Q: What does the study of doping limits (r²SCAN, against HSE06's band edges) give for Li2HgZn2SnS6 in P-4?
A: The p-type dopability limit above the valence band edge is 1.41 eV, the n-type doping limit below the conduction band minimum is 0.91 eV and the lower of the two doping limits, each measured into the gap from its band edge is 0.91 eV.

Task: estimate the the study of doping limits (r²SCAN, against HSE06's band edges) result for Zn4GeS6 in I-42d.
Answer: p-type dopability limit above the valence band edge 0.76 eV and n-type doping limit below the conduction band minimum 0.66 eV